## YCuSTe (R3̄m)
HSE results
remark: doubtful: it includes the strain energy of another functional's geometry
formation energy from the elements: -1.35 eV/atom

## K2NaLiPbO4 (Cm)
DFT-LDA results
remark: doubtful: it includes the strain energy of another functional's geometry
formation energy from the elements: -1.66 eV/atom

## HfNi₆Sb (P4/mmm)
r²SCAN results
formation energy from the elements: -0.31 eV/atom

## CuPAsN (I2₁2₁2₁)
BEEF-vdW results
remark: doubtful: it includes the strain energy of another functional's geometry
formation energy from the elements: 0.17 eV/atom

## Ni₅Co₂Sn (I4/mmm)
MACE-MPA-0 (machine-learned potential) results
formation energy from the elements: -0.05 eV/atom

## CsCuZnSe₂ (Cmme)
GGA-PBEsol results
formation energy from the elements: -0.69 eV/atom

## GeSe₂ (germanium diselenide) (P4₁2₁2)
GGA-PBEsol results
formation energy from the elements: -0.17 eV/atom
experiment: GeSe2 (phase not stated): formation enthalpy = -93.2 kJ/mol (298.15 K)

## AgCu (P4/mmm)
PET-OMAD-S (machine-learned potential) results
formation energy from the elements: 0.10 eV/atom

## Zn₃CuSe₄ (P4̄3m)
HSE results
remark: doubtful: it includes the strain energy of another functional's geometry
formation energy from the elements: -0.62 eV/atom

## CdAl₂Te₄ (P4̄2m)
GGA-PBEsol results
formation energy from the elements: -0.39 eV/atom

## CsInTe₂ (Ama2)
PET-OMAD-S (machine-learned potential) results
formation energy from the elements: -0.66 eV/atom

## K2InBiBr6 (R3)
GGA-PBEsol results
formation energy from the elements: -1.27 eV/atom